GGA-PBEsol predicts that TaZrCN (P3m1, no. 156) (uniaxial strain ε = -1.2% along [1-100]) has a DOS within ~0.2 eV of EF of 0.707 states/eV per atom, an average Fermi velocity of 3.009 10⁵ m/s, an energy difference ΔE with respect to the unstrained lattice of 2.163 meV atom⁻¹ and a uniaxial normal stress (compression negative) of -4.926 GPa.

GGA-PBE predicts that an ultrathin sheet of PbGeS2Se2 has a DOS within ~0.2 eV of EF of 0.264 states/eV per atom.